Relaxed structures from a DFT study of interstitial O near the interface of orthorhombic Hf0.5Zr0.5O2(100) on amorphous SiO2

They can include metastable forms and reference structures, such as a clean host or a free molecule. Learned potentials proposed many of the starting structures, and made any amorphous part.

A periodic cell (Hf25O175Si37Zr25), relaxed in r2SCAN:
262
Lattice="11.3069 0 0 0.0483 11.343 0 0 0 25.8547" pbc="T T T"
O 9.696 7.976 0.01
O 11.206 10.258 0.031
O 6.751 1.048 0.146
O 2.873 5.988 0.164
O 4.936 7.639 0.224
O 9.319 1.862 0.268
O 0.346 6.756 0.321
O 7.264 8.807 0.251
O 4.873 4.084 0.421
O 2.47 10.911 0.355
Zr 2.451 1.834 0.927
Hf 1.097 4.95 0.941
Zr 9.128 4.102 0.953
Hf 3.566 9.286 1.067
Zr 11.32 8.59 1.181
Zr 4.658 5.825 1.284
Zr 6.858 10.675 1.261
Hf 10.487 0.596 1.431
Hf 5.933 2.756 1.37
Hf 8.25 7.381 1.407
O 8.822 10.712 1.733
O 4.276 1.557 1.762
O 10.937 3.659 1.825
O 6.608 6.175 1.862
O 1.882 8.419 1.894
O 7.721 3.296 2.438
O 2.059 3.398 2.435
O 5.36 10.058 2.407
O 0.972 1.07 2.453
O 8.92 5.593 2.59
O 9.948 7.904 2.561
O 6.511 1.002 2.742
O 3.259 5.567 2.685
O 4.189 7.902 2.67
O 11.07 10.218 2.683
O 0.738 6.095 2.944
O 5.326 3.986 3.024
O 7.521 8.641 2.979
O 3.045 10.689 3.011
O 9.817 1.594 3.108
Zr 4.629 0.478 3.615
Zr 0.302 2.831 3.615
Zr 2.456 7.304 3.63
Zr 7.091 5.091 3.659
Zr 9.307 9.672 3.727
Hf 7.98 1.791 4.024
Hf 3.467 4.056 4.031
Hf 10.342 6.281 4.022
Hf 5.686 8.565 3.97
Hf 1.293 10.863 3.977
O 3.533 1.961 4.453
O 10.366 4.219 4.51
O 5.863 6.505 4.495
O 1.285 8.774 4.507
O 8.124 11.076 4.523
O 0.554 1.259 5.027
O 5.108 10.315 5.036
O 7.334 3.536 5.069
O 2.796 5.794 5.15
O 9.615 8.071 5.067
O 1.722 3.533 5.24
O 8.502 5.809 5.236
O 6.222 1.277 5.347
O 3.988 8.059 5.28
O 10.757 10.361 5.268
O 4.723 4.229 5.733
O 0.228 6.496 5.73
O 7.003 8.785 5.687
O 2.53 11.052 5.713
O 9.21 1.993 5.753
Zr 2.359 1.777 6.291
Zr 9.157 4.059 6.301
Zr 4.616 6.326 6.304
Zr 0.131 8.609 6.28
Zr 6.892 10.865 6.299
Hf 10.412 0.612 6.605
Hf 8.167 7.408 6.612
Hf 3.704 9.653 6.631
Hf 5.901 2.86 6.678
Hf 1.414 5.115 6.679
O 1.994 8.524 7.142
O 4.185 1.716 7.204
O 11.007 3.942 7.154
O 6.461 6.228 7.181
O 8.723 10.814 7.172
O 0.875 1.107 7.593
O 7.671 3.411 7.72
O 3.198 5.633 7.739
O 9.943 7.93 7.652
O 5.454 10.208 7.686
O 11.084 10.195 7.817
O 8.839 5.663 7.853
O 4.367 7.925 7.897
O 6.568 1.136 7.993
O 2.056 3.37 7.956
O 9.817 1.73 8.412
O 5.285 3.96 8.45
O 0.81 6.225 8.375
O 7.563 8.534 8.352
O 3.115 10.8 8.379
Zr 7.019 5.197 8.934
Zr 2.578 7.413 8.921
Zr 9.267 9.72 8.891
Zr 4.792 0.611 8.982
Zr 0.235 2.87 8.952
Hf 1.262 10.811 9.14
Hf 10.267 6.419 9.196
Hf 7.99 1.894 9.341
Hf 3.471 4.032 9.385
Hf 5.75 8.674 9.362
O 1.243 8.748 9.635
O 10.354 4.342 9.798
O 3.599 1.964 10.022
O 5.906 6.6 9.987
O 8.327 11.248 9.974
O 0.691 1.209 10.099
O 9.68 8.159 10.249
O 2.825 5.817 10.344
O 5.181 10.429 10.301
O 7.36 3.663 10.378
O 8.458 5.98 10.412
O 10.767 10.379 10.355
O 3.927 8.155 10.502
O 6.234 1.419 10.65
O 1.654 3.546 10.647
O 0.058 6.529 11.038
O 7.088 8.94 10.98
O 9.232 2.172 11.117
O 4.741 4.296 11.1
O 2.274 10.817 11.094
Zr 2.218 1.524 11.527
Zr 9.105 4.235 11.456
Zr 0.224 8.668 11.454
Zr 4.52 6.364 11.571
Hf 10.046 0.387 11.669
Zr 6.797 10.941 11.717
Hf 1.288 5.266 11.902
Hf 8.353 7.591 11.88
Hf 5.904 2.961 12.114
O 1.912 8.201 12.268
Hf 3.432 9.513 12.297
O 10.903 3.986 12.514
O 0.307 1.464 12.599
O 8.531 11.077 12.61
O 3.524 0.884 12.944
O 3.063 5.794 12.927
O 8.748 5.785 12.887
O 4.72 7.868 12.947
O 9.976 8.173 12.912
O 11.051 10.319 12.942
O 7.499 3.719 13.117
O 5.255 10.352 13.123
O 6.136 1.224 13.186
O 1.903 3.248 13.293
Si 0.288 2.846 13.416
O 6.157 5.928 13.431
O 7.337 8.133 13.487
O 4.517 3.308 13.596
Si 4.838 0.453 13.819
O 0.83 5.834 13.816
Si 7.569 5.201 13.853
Si 10.41 9.295 14.041
Si 5.913 7.678 14.114
O 2.753 9.836 14.151
Si 3.161 3.444 14.426
Si 2.303 6.082 14.402
O 10.965 2.625 14.835
O 0.37 8.716 14.834
O 9.251 9.65 15.11
O 2.881 4.814 15.235
O 2.578 7.42 15.226
Si 1.948 8.921 15.196
O 4.759 0.625 15.434
O 8.109 5.27 15.371
O 5.473 8.693 15.367
O 2.803 2.253 15.476
O 5.756 7.179 15.678
O 0.328 0.291 16.003
Si 10.986 1.75 16.198
Si 4.05 1.757 16.38
O 9.427 7.377 16.36
O 4.948 3.12 16.521
O 9.43 1.54 16.594
Si 9.102 5.812 16.569
Si 9.194 8.97 16.606
O 1.833 9.577 16.692
O 10.433 4.886 16.752
Si 0.563 10.474 17.149
O 7.402 3.083 17.232
O 0.42 2.688 17.291
O 7.801 9.212 17.431
O 10.479 9.634 17.378
Si 5.946 3.581 17.709
Si 8.578 2.165 17.819
O 3.647 1.317 17.89
Si 10.863 3.884 17.98
O 8.467 5.622 18.025
O 5.953 5.151 18.111
O 0.88 11.289 18.516
O 7.931 0.962 18.666
O 9.589 3.12 18.663
Si 7.183 5.843 18.945
Si 7.013 8.958 18.858
O 5.514 2.74 19.02
O 0.412 4.59 19.127
O 5.407 9.146 19.185
Si 4.235 1.809 19.339
O 7.176 7.41 19.25
O 1.263 7.001 19.683
Si 8.37 0.084 19.949
O 7.755 9.96 19.9
Si 0.249 10.983 19.973
O 10.006 11.335 19.976
O 4.75 0.538 20.164
O 0.445 9.412 20.187
Si 1.049 5.507 20.268
O 3.245 2.606 20.361
O 7.361 5.083 20.356
O 3.03 8.843 20.425
Si 1.513 8.305 20.61
Si 4.644 8.851 20.605
O 2.49 5.011 20.765
O 0.893 0.491 21.144
O 4.97 4.401 21.147
O 7.926 0.876 21.263
O 5.114 7.473 21.33
Si 3.47 3.894 21.354
Si 6.484 4.626 21.629
O 0.129 5.573 21.609
Si 4.667 0.175 21.745
O 5.038 9.948 21.742
O 1.098 7.942 22.139
O 7.124 3.264 22.194
O 3.211 0.448 22.327
Si 7.191 1.678 22.419
Si 1.641 0.665 22.548
O 5.711 1.056 22.607
O 6.431 5.767 22.782
Si 0.445 6.612 22.82
Si 5.417 7.03 22.863
O 3.286 3.693 22.963
O 1.339 2.131 23.164
O 4.053 6.684 23.646
O 10.397 6.758 23.685
O 6.156 8.199 23.737
O 1.221 10.913 23.661
O 8.086 1.461 23.757
O 1.593 6.166 23.858
Si 2.478 2.857 24.101
Si 2.796 6.926 24.666
O 3.308 1.746 24.92
O 2.625 8.453 25.178
Si 5.881 8.656 25.245
Si 7.937 1.903 25.276
Si 10.195 6.428 25.273
Si 1.155 11.088 25.251
O 1.869 3.58 25.475
O 10.69 4.777 25.521
O 5.217 10.086 25.631
O 7.442 3.399 25.663
O 0.611 1.213 25.783
O 8.65 5.883 25.825

A periodic cell (Hf25O175Si37Zr25), relaxed in r2SCAN:
262
Lattice="11.3069 0 0 0.0483 11.343 0 0 0 25.8547" pbc="T T T"
O 9.672 8.002 0.002
O 11.18 10.281 0.025
O 6.724 1.077 0.152
O 2.859 6.023 0.159
O 4.926 7.667 0.227
O 9.3 1.895 0.289
O 0.328 6.789 0.312
O 7.249 8.851 0.254
O 4.864 4.125 0.394
O 2.436 10.936 0.381
Zr 9.104 4.13 0.943
Hf 1.08 4.985 0.945
Zr 2.412 1.852 0.955
Hf 3.545 9.32 1.076
Zr 11.288 8.617 1.182
Zr 4.633 5.851 1.289
Zr 6.828 10.707 1.272
Hf 10.46 0.618 1.433
Hf 5.901 2.788 1.352
Hf 8.221 7.409 1.397
O 8.794 10.745 1.733
O 4.246 1.6 1.772
O 10.91 3.694 1.82
O 6.585 6.204 1.848
O 1.852 8.451 1.883
O 7.682 3.328 2.421
O 2.02 3.421 2.439
O 5.317 10.09 2.405
O 0.934 1.096 2.457
O 8.888 5.619 2.578
O 9.909 7.934 2.554
O 6.478 1.03 2.736
O 3.202 5.593 2.661
O 4.153 7.925 2.66
O 11.035 10.243 2.681
O 0.696 6.128 2.929
O 5.282 4.034 2.997
O 7.481 8.679 2.965
O 3.009 10.725 3.018
O 9.782 1.626 3.102
Zr 4.597 0.517 3.619
Zr 0.257 2.862 3.616
Zr 7.054 5.124 3.647
Zr 2.417 7.335 3.621
Zr 9.267 9.703 3.72
Hf 7.945 1.823 4.012
Hf 3.424 4.087 4.018
Hf 10.301 6.309 4.011
Hf 5.646 8.596 3.961
Hf 1.255 10.89 3.979
O 3.489 1.994 4.449
O 10.324 4.248 4.502
O 5.815 6.537 4.462
O 1.241 8.802 4.498
O 8.085 11.108 4.516
O 0.505 1.289 5.026
O 5.06 10.345 5.029
O 7.289 3.564 5.052
O 2.749 5.821 5.126
O 9.566 8.098 5.054
O 1.676 3.564 5.23
O 8.466 5.836 5.218
O 6.173 1.303 5.326
O 3.937 8.09 5.263
O 10.711 10.387 5.265
O 9.165 2.023 5.74
O 4.68 4.259 5.711
O 0.184 6.528 5.712
O 6.957 8.817 5.67
O 2.476 11.089 5.71
Zr 2.305 1.811 6.288
Zr 9.108 4.088 6.296
Zr 4.569 6.354 6.286
Zr 0.073 8.639 6.272
Zr 6.85 10.898 6.287
Hf 10.365 0.642 6.603
Hf 8.117 7.434 6.59
Hf 3.651 9.689 6.614
Hf 5.855 2.887 6.657
Hf 1.365 5.142 6.662
O 10.957 3.977 7.145
O 6.425 6.239 7.105
O 1.927 8.575 7.134
O 4.134 1.744 7.186
O 8.677 10.841 7.165
O 0.829 1.129 7.595
O 9.887 7.966 7.642
O 7.622 3.439 7.706
O 3.147 5.665 7.705
O 5.402 10.244 7.662
O 8.777 5.7 7.848
O 11.031 10.225 7.825
O 1.996 3.399 7.948
O 4.281 7.987 7.867
O 6.525 1.164 7.974
O 0.753 6.287 8.337
O 7.508 8.575 8.322
O 9.767 1.76 8.379
O 5.234 3.962 8.415
O 3.066 10.825 8.381
Zr 0.174 2.885 8.949
Zr 6.935 5.231 8.917
Zr 2.506 7.448 8.888
Zr 9.21 9.755 8.888
Zr 4.746 0.654 8.968
Hf 1.215 10.828 9.146
Hf 10.213 6.451 9.174
Hf 7.94 1.942 9.334
Hf 5.697 8.724 9.295
Hf 3.428 4.051 9.369
O 5.715 6.638 9.71
O 1.186 8.767 9.653
O 10.345 4.396 9.772
O 3.544 1.98 10.022
O 8.282 11.288 9.975
O 0.645 1.223 10.108
O 9.589 8.175 10.248
O 2.726 5.839 10.271
O 5.157 10.484 10.268
O 7.321 3.72 10.38
O 8.413 5.995 10.416
O 10.708 10.398 10.367
O 3.882 8.227 10.549
O 6.203 1.479 10.645
O 1.612 3.557 10.645
O 7.025 8.959 10.938
O 9.271 2.23 11.014
O 4.702 4.333 11.041
O 11.294 6.554 11.028
O 2.23 10.837 11.117
Zr 2.166 1.559 11.528
Zr 9.095 4.29 11.456
Zr 4.451 6.431 11.465
Zr 0.119 8.678 11.458
Hf 9.979 0.43 11.665
Zr 6.723 10.975 11.712
Hf 8.216 7.564 11.835
Hf 1.24 5.287 11.859
Hf 5.929 3.044 12.122
O 6.358 6.398 12.241
O 1.816 8.241 12.3
Hf 3.326 9.544 12.342
O 10.885 4.02 12.498
O 0.235 1.487 12.63
O 8.443 11.199 12.613
O 7.922 3.159 12.934
O 3.01 5.833 12.855
O 9.873 8.133 12.916
O 10.927 10.306 12.949
O 3.389 0.89 13.009
O 8.652 5.713 13.04
O 6.003 1.266 13.133
O 5.162 10.376 13.13
O 4.584 7.811 13.194
O 1.868 3.268 13.285
Si 0.255 2.887 13.415
O 4.452 3.368 13.515
O 7.28 8.392 13.488
Si 6.082 7.361 13.597
Si 4.743 0.488 13.814
O 0.795 5.861 13.789
O 7.061 3.888 13.9
Si 10.31 9.255 14.037
O 2.676 9.862 14.209
Si 2.271 6.13 14.344
Si 3.136 3.5 14.388
Si 7.789 5.352 14.367
O 6.49 6.272 14.77
O 0.283 8.714 14.846
O 11.018 2.743 14.88
O 9.181 9.588 15.149
O 2.893 4.885 15.18
O 2.517 7.442 15.232
Si 1.85 8.926 15.214
O 4.751 0.677 15.438
O 2.861 2.362 15.51
O 8.734 5.184 15.638
O 0.419 0.347 15.965
Si 11.088 1.807 16.195
Si 4.114 1.853 16.392
O 9.544 1.581 16.61
O 5.083 3.169 16.554
O 9.609 7.458 16.644
Si 9.219 9.034 16.687
O 1.761 9.559 16.725
Si 9.495 5.876 16.895
O 10.875 5.072 17.144
Si 0.569 10.566 17.155
O 0.577 2.67 17.306
O 7.537 3.101 17.326
O 10.432 9.84 17.409
O 7.779 9.218 17.459
Si 6.074 3.599 17.764
O 3.695 1.424 17.904
Si 8.727 2.178 17.865
Si 11.126 3.817 18.159
O 6.159 5.176 18.165
O 8.72 5.606 18.267
O 0.84 0.051 18.512
O 8.093 0.947 18.68
O 9.77 3.092 18.717
Si 7.068 8.956 18.924
O 5.593 2.772 19.066
Si 7.361 5.84 19.071
O 5.453 9.092 19.201
O 7.306 7.419 19.313
Si 4.28 1.876 19.366
O 0.711 4.286 19.393
O 1.265 6.894 19.689
O 7.783 9.989 19.945
Si 8.457 0.087 19.995
O 0.568 9.386 20.02
Si 0.329 10.968 19.971
O 10.08 11.257 20.11
O 4.742 0.563 20.161
O 3.311 2.689 20.399
Si 1.172 5.436 20.396
O 3.077 8.718 20.421
O 7.471 5.105 20.495
Si 1.534 8.24 20.558
Si 4.681 8.802 20.622
O 2.644 5.132 20.956
O 1.009 0.435 21.143
O 5.086 4.385 21.225
O 7.995 0.939 21.261
Si 3.576 3.929 21.448
O 5.203 7.451 21.357
Si 4.699 0.176 21.738
O 0.177 5.529 21.674
O 5.044 9.943 21.718
Si 6.577 4.636 21.75
O 1.029 7.966 22.08
O 7.206 3.272 22.316
O 3.274 0.458 22.382
Si 7.248 1.674 22.452
Si 1.699 0.669 22.568
O 5.768 1.043 22.582
Si 0.433 6.644 22.829
O 6.48 5.783 22.891
Si 5.453 7.041 22.909
O 3.38 3.685 23.043
O 1.391 2.151 23.148
O 4.067 6.71 23.654
O 10.379 6.789 23.679
O 1.237 10.934 23.675
O 8.114 1.397 23.794
O 6.159 8.246 23.752
O 1.598 6.242 23.857
Si 2.502 2.863 24.135
Si 2.807 6.971 24.671
O 3.299 1.741 24.964
O 2.637 8.499 25.171
Si 7.926 1.912 25.288
Si 10.177 6.456 25.269
Si 5.864 8.696 25.258
Si 1.135 11.113 25.262
O 1.863 3.599 25.486
O 10.675 4.808 25.515
O 7.43 3.416 25.633
O 5.194 10.122 25.638
O 0.583 1.239 25.78
O 8.629 5.91 25.813

A periodic cell (Hf25O175Si37Zr25, charge -2), relaxed in r2SCAN:
262
Lattice="11.3069 0 0 0.0483 11.343 0 0 0 25.8547" pbc="T T T"
O 9.7 7.957 0.009
O 11.217 10.222 0.018
O 6.764 1.023 0.133
O 2.881 5.982 0.139
O 4.943 7.624 0.216
O 7.274 8.804 0.234
O 9.339 1.851 0.271
O 0.368 6.756 0.297
O 4.89 4.09 0.373
O 2.471 10.903 0.375
Zr 2.429 1.81 0.968
Zr 9.142 4.088 0.951
Hf 1.114 4.967 1
Hf 3.574 9.295 1.117
Zr 11.321 8.569 1.196
Hf 5.92 2.751 1.34
Zr 4.655 5.81 1.292
Zr 6.864 10.659 1.283
Hf 10.491 0.57 1.433
Hf 8.243 7.362 1.397
O 8.828 10.701 1.712
O 4.268 1.559 1.76
O 10.949 3.649 1.819
O 6.614 6.151 1.824
O 1.886 8.405 1.883
O 0.973 1.036 2.445
O 7.706 3.278 2.395
O 5.347 10.04 2.413
O 2.045 3.359 2.458
O 3.198 5.533 2.633
O 8.921 5.571 2.563
O 9.937 7.882 2.551
O 6.499 0.981 2.706
O 4.186 7.863 2.651
O 11.063 10.197 2.676
O 0.72 6.085 2.904
O 7.507 8.643 2.933
O 5.301 3.997 2.97
O 3.047 10.664 3.001
O 9.816 1.587 3.069
Zr 4.638 0.476 3.635
Zr 0.29 2.799 3.634
Zr 7.091 5.072 3.645
Zr 2.459 7.292 3.647
Zr 9.303 9.644 3.731
Hf 7.973 1.777 3.994
Hf 3.452 4.035 4.024
Hf 10.341 6.253 4.026
Hf 5.68 8.553 3.974
Hf 1.295 10.832 3.99
O 3.529 1.945 4.446
O 5.853 6.493 4.428
O 10.379 4.194 4.486
O 1.279 8.755 4.485
O 8.111 11.059 4.487
O 0.54 1.227 5.016
O 7.316 3.505 5.005
O 9.605 8.035 5.036
O 2.792 5.77 5.11
O 5.095 10.306 5.05
O 8.516 5.754 5.192
O 3.967 8.053 5.243
O 10.75 10.318 5.247
O 6.187 1.26 5.275
O 1.725 3.503 5.255
O 7.001 8.768 5.625
O 9.208 1.952 5.666
O 4.707 4.207 5.694
O 0.252 6.48 5.687
O 2.528 11.044 5.697
Zr 2.351 1.758 6.337
Zr 9.151 4.002 6.301
Zr 4.61 6.315 6.285
Zr 0.11 8.589 6.303
Zr 6.893 10.869 6.279
Hf 10.401 0.57 6.605
Hf 8.159 7.364 6.567
Hf 5.866 2.83 6.652
Hf 1.421 5.091 6.693
Hf 3.703 9.665 6.651
O 6.464 6.147 7.044
O 11.006 3.976 7.135
O 1.982 8.56 7.126
O 8.708 10.75 7.143
O 4.173 1.681 7.223
O 0.876 1.055 7.572
O 7.62 3.408 7.616
O 9.924 7.898 7.603
O 3.208 5.631 7.697
O 5.49 10.198 7.728
O 8.833 5.636 7.829
O 4.359 7.944 7.814
O 11.053 10.169 7.823
O 6.595 1.111 7.871
O 2.019 3.378 8.031
O 9.79 1.827 8.185
O 7.52 8.433 8.219
O 0.823 6.293 8.302
O 5.253 3.903 8.438
O 3.133 10.755 8.394
Zr 6.99 5.196 8.903
Zr 2.59 7.401 8.887
Zr 9.135 9.664 8.941
Zr 0.086 2.858 8.988
Zr 4.893 0.588 9.06
Hf 1.26 10.761 9.125
Hf 10.294 6.393 9.158
Hf 7.974 1.925 9.296
Hf 5.734 8.676 9.301
Hf 3.494 3.973 9.443
O 5.767 6.601 9.698
O 1.28 8.717 9.66
O 10.49 4.462 9.785
O 8.574 0.032 9.879
O 0.696 1.185 10.062
O 3.628 1.939 10.056
O 7.438 3.684 10.205
O 9.732 8.102 10.206
O 2.784 5.78 10.298
O 8.439 5.999 10.401
O 3.915 8.144 10.443
O 10.809 10.314 10.374
O 5.143 10.361 10.424
O 6.343 1.24 10.45
O 7.403 9.15 10.567
O 9.576 2.293 10.72
O 1.698 3.508 10.754
O 0.127 6.578 11.03
O 2.228 10.837 11.1
O 4.817 4.391 11.205
Hf 10.035 0.469 11.518
Zr 2.172 1.547 11.5
Zr 9.028 4.237 11.523
Zr 4.467 6.48 11.502
Zr 0.222 8.674 11.466
Hf 8.313 7.619 11.699
Hf 1.275 5.261 11.885
Zr 6.748 10.923 11.856
O 6.38 6.879 12.161
O 1.898 8.358 12.385
O 8.429 0.13 12.538
O 10.876 4.066 12.519
Hf 3.313 9.758 12.521
O 0.251 1.513 12.579
Hf 5.981 3.37 12.618
O 7.948 3.206 12.72
O 3.061 5.872 12.925
O 9.873 8.169 12.892
O 3.298 0.761 13.03
O 8.526 5.876 13.034
O 7.202 9.041 13.023
O 10.9 10.357 12.955
O 5.972 1.382 13.087
O 4.54 8.072 13.16
O 5.176 10.523 13.331
Si 0.189 2.884 13.402
O 1.789 3.293 13.414
Si 6.123 7.933 13.446
Si 4.716 0.692 13.848
O 4.288 3.094 13.79
O 0.803 5.93 13.782
O 6.306 4.713 14.042
Si 10.283 9.3 14.012
Si 7.528 5.709 14.328
Si 2.264 6.173 14.373
O 2.608 9.959 14.373
Si 2.97 3.48 14.572
O 6.752 7.138 14.716
O 10.883 2.679 14.838
O 0.223 8.743 14.872
O 9.113 9.576 15.12
O 2.808 4.922 15.267
O 2.485 7.481 15.282
Si 1.78 8.946 15.282
O 4.702 0.823 15.485
O 8.428 5.333 15.63
O 2.664 2.378 15.728
O 0.314 0.329 15.984
Si 10.962 1.786 16.169
Si 4.005 1.899 16.49
O 9.42 1.56 16.601
O 4.906 3.259 16.669
O 9.559 7.48 16.67
Si 9.133 9.04 16.662
Si 9.33 5.897 16.832
O 1.639 9.533 16.816
O 10.688 5.025 17.012
Si 0.457 10.569 17.186
O 0.427 2.664 17.289
O 7.415 3.096 17.302
O 7.688 9.217 17.442
O 10.304 9.871 17.43
Si 8.611 2.179 17.844
Si 5.989 3.647 17.797
O 3.69 1.384 18.001
Si 10.975 3.839 18.093
O 6.097 5.218 18.201
O 8.661 5.63 18.273
O 0.733 0.074 18.534
O 8.004 0.947 18.682
O 9.64 3.107 18.699
Si 7.007 8.961 18.916
O 5.572 2.816 19.125
Si 7.316 5.859 19.093
O 5.393 9.094 19.205
O 0.569 4.363 19.304
O 7.262 7.437 19.348
Si 4.297 1.873 19.434
O 1.22 6.919 19.68
O 7.725 9.991 19.938
Si 8.381 0.095 19.994
O 0.515 9.409 20.05
Si 0.254 10.989 19.998
O 10.003 11.271 20.149
O 4.823 0.585 20.228
Si 1.097 5.446 20.349
O 3.031 8.725 20.434
O 3.298 2.656 20.458
O 7.429 5.097 20.505
Si 1.485 8.254 20.566
Si 4.637 8.796 20.632
O 2.564 5.085 20.887
O 0.942 0.454 21.166
O 5.017 4.441 21.243
O 7.896 0.942 21.253
O 5.171 7.444 21.352
Si 3.519 3.937 21.461
O 0.139 5.53 21.654
O 5.004 9.923 21.74
Si 4.693 0.16 21.789
Si 6.522 4.636 21.756
O 0.988 7.962 22.082
O 3.239 0.453 22.35
O 7.109 3.254 22.319
Si 7.202 1.661 22.483
Si 1.671 0.666 22.579
O 5.746 0.989 22.69
Si 0.422 6.624 22.828
O 6.47 5.788 22.891
Si 5.437 7.041 22.907
O 3.323 3.71 23.055
O 1.37 2.143 23.166
O 4.055 6.697 23.639
O 10.376 6.749 23.685
O 6.147 8.247 23.739
O 1.246 10.905 23.671
O 8.142 1.405 23.774
O 1.607 6.226 23.828
Si 2.489 2.848 24.159
Si 2.805 6.95 24.676
O 3.306 1.713 24.942
O 2.644 8.475 25.171
Si 7.959 1.876 25.289
Si 10.204 6.413 25.281
Si 5.876 8.664 25.265
Si 1.166 11.064 25.267
O 1.875 3.562 25.521
O 10.712 4.775 25.528
O 7.458 3.376 25.627
O 5.213 10.089 25.654
O 0.607 1.19 25.773
O 8.656 5.862 25.804
